Simulation summary

Formula  Space group  Method  Remark  Energy of mixing from NaLi3Be2S4 and NaLi3Be2Te4 in the Cm structure [meV/atom]
monoclinic Be$_{2}$Li$_{3}$NaTe$_{3}$S  Cm, monoclinic  PET-MAD-S 1.6 (machine-learned potential)  doubtful: the cell and its end members may not have kept one structure  12.65